At the PBEsol+DMFT level, cubic RhIn2 [Fm-3m, cubic] (using the AuIn2 cell parameters) shows a largest lasting moment of a d shell in the paramagnet of 0.061 μB, a largest instantaneous moment of a d shell of 1.137 μB and a mass enhancement of the quasiparticles of 1.077.

At the PBEsol+DMFT level, Cu2NiZrO4 [P2/m] shows a largest lasting moment of a d shell in the paramagnet of 1.881 μB and a largest instantaneous moment of a d shell of 1.919 μB.

At the PBEsol+DMFT level, TiMoN [Imma] shows a largest lasting moment of a d shell in the paramagnet of 0.108 μB, a largest instantaneous moment of a d shell of 1.734 μB and a mass enhancement of the quasiparticles of 1.155.

At the PBEsol+DMFT level, Lu6CoRhNi4 [I4/mmm] shows a largest lasting moment of a d shell in the paramagnet of 0.454 μB, a largest instantaneous moment of a d shell of 1.479 μB and a mass enhancement of the quasiparticles of 1.314.